Task: estimate the DFT (LDA) result for SnGeSi4 (Imm2) ((001) in-plane biaxial strain of -1.5%).
Answer: V/N 22 A^3/atom